DFT results

compound	space group	system	theory	remark	result	experiment
Al3 Mn4 Si1	P4/mmm, tetragonal	biaxially strained by +0.75% in the (001) plane	DFT (PBEsol)	-	lattice constant a 2.859 Å; lattice constant c 11.74 Å; density 5.687 g/cm³; mean distance to the nearest neighbour 2.479 Å; shortest distance from Si to its first shell of neighbours 2.388 Å; longest distance from Si to its first shell of neighbours 2.388 Å	-
Cd4 Mg3 Se2 Te5	R3m, rhombohedral	-	DFT (PBEsol)	-	elastic Debye temperature 175.0 K	-
Ti2 W3	R-3m, rhombohedral	-	hybrid DFT (HSE06)	-	lowest optical phonon at the zone centre (negative if imaginary) 153.2 cm⁻¹	-
Cu2 Ga1 Zr1	Fm-3m, cubic	-	SCAN+rVV10	-	volume 14.5 Å³ per atom	-
S3 Sn2 Te1	P-3m1, trigonal	biaxially strained by +0.5% in the (0001) plane	r2SCAN+rVV10+SOC	-	energy relative to the unstrained cell 0.521 meV/atom; mean in-plane stress, positive in tension 0.650 GPa	-
Ag2 Al1 In1 Pd2 Zr2	P-4m2, tetragonal	-	WC	-	density of states within about 0.2 eV of the Fermi level 0.426 states/eV per atom	-
Cu1 La1 Se1 Te1	R-3m, rhombohedral	-	DFT (PBEsol)	without LO-TO splitting	highest zone-center phonon frequency 187 cm⁻¹	-
Bi1 P1 Sc2	P63/mmc, hexagonal	-	r2SCAN+SOC	-	density of states within about 0.2 eV of the Fermi level 0.462 states/eV per atom	-
As2 F2 O6 Zr1	P-3m1, trigonal	under 8 GPa	evGW@r2SCAN	-	calculated band gap 7.32 eV	-
Au1 Ca4	Pm-3m, cubic	-	DFT (r2SCAN)	-	density of states within about 0.2 eV of the Fermi level 0.949 states/eV per atom; Drude plasma energy (mean over directions) 3.554 eV; resistivity times mean free path, ρλ (mean over directions) 20.65 10⁻¹⁶ Ω m²	-
Au1 Pd2 Pt1	P4/mmm, tetragonal	-	EAM (force field)	-	shear modulus (Hill average) 47.96 GPa; Young's modulus (Hill average) 133.5 GPa; elastic constant C11 308.3 GPa; elastic constant C12 149.5 GPa; elastic constant C13 180.4 GPa; elastic constant C33 225.6 GPa	-
Cr1 In1 Li2 O4	C2/m, monoclinic	-	PBEsol+SOC	-	net magnetic moment 0.00 μB per atom	-
Br1 Ca1 In1 O2	C2/m, monoclinic	-	DFT (PBEsol)	-	elastic Debye temperature 262.3 K	-
Cu1 Pt3	I4/mmm, tetragonal	-	MACE-MPA-0 (machine-learned potential)	-	lowest optical phonon at the zone centre (negative if imaginary) 88.68 cm⁻¹	-
Ba1 P2 Rh2	I4/mmm, tetragonal	-	DFT (PBEsol)	without LO-TO splitting	highest zone-center phonon frequency 383 cm⁻¹	-
As1 Pd1 Rh1	P4/nmm, tetragonal	-	DFT (r2SCAN)	-	resistivity times mean free path, ρλ (along c) 45.62 10⁻¹⁶ Ω m²	-
Bi1 Rh1 S1	P213, cubic	-	PBEsol+DMFT	-	largest lasting moment of a d shell in the paramagnet 0.030 μB; largest instantaneous moment of a d shell 1.168 μB	-
Al2 Ga3 N4 Sb1	R3m, rhombohedral	-	DFT (LDA)	doubtful	density of states within about 0.2 eV of the Fermi level 0.137 states/eV per atom	-
MoSi5Ge6	P3m1	-	hybrid DFT (HSE06)	-	density of states within about 0.4 eV of the Fermi level 0.207 states/eV per atom	-
Sn2 Te5	C2/m, monoclinic	-	hybrid DFT (HSE06)	-	calculated band gap 0.77 eV	-
Al1 As2 Ga1	P3m1, trigonal	biaxially strained by +0.5% in the (0001) plane	DFT (LDA)	-	volume 22.4 Å³ per atom	-
Zn1 Zr3	P63/mmc, hexagonal	cell parameters taken from MgZr3	DFT (PBEsol)	-	calculated band gap 0.00 eV	-
Ag2 B1 Se4 Tl1	I-4, tetragonal	-	AM05	-	volume 23.6 Å³ per atom	-
As1 N6 Sb1	R3, rhombohedral	+1.5% axial strain in the [11-20] direction	DFT (PBEsol)	doubtful	mean electronic relative permittivity 10.72; long-wavelength refractive index (mean over directions) 3.274	-
Au6 Hg2 Pt3 Zn1	Cmm2, orthorhombic	(100)-plane biaxial strain: +2%, cell clamped out of plane	PET-OMat-S (machine-learned potential)	-	lowest optical phonon at the zone centre (negative if imaginary) 30.82 cm⁻¹	-
As1 Ca4 P11	P1, triclinic	biaxially strained by -2% in the (100) plane	DFT (r2SCAN)	-	energy relative to the unstrained cell 4.304 meV/atom; mean in-plane stress, positive in tension -1.548 GPa	-
NaCl-type CsF	-	(001)-plane biaxial strain: +2.25%, cell clamped out of plane	HSE06@PBE	-	calculated band gap 7.18 eV	unstrained CsF (NaCl structure, Fm-3m): band gap = 9.8 eV
Br3 Cl3 Ge1 Na1 Sc1	P1, triclinic	-	DFT (r2SCAN)	doubtful	mean electron effective mass 6.32 electron masses	-
In3 Pd2 Rh1	P-3m1, trigonal	-	DFT (r2SCAN)	-	formation energy -0.53 eV per atom	-
half-Heusler TiNiGe	F-43m, cubic	-	PET-OMAD-S (machine-learned potential)	-	bulk modulus 149 GPa	-
As2 Ba2 Sr1	P-3m1, trigonal	biaxially strained by -0.75% in the (0001) plane	DFT (PBEsol)	-	volume 34.7 Å³ per atom	-
Al1 C3 Ge2 N1 Sn1	Pm, monoclinic	-	RPA@r2SCAN	-	energy of mixing from AlSn3C3N and AlGe3C3N in the Pm structure 48.35 meV/atom	-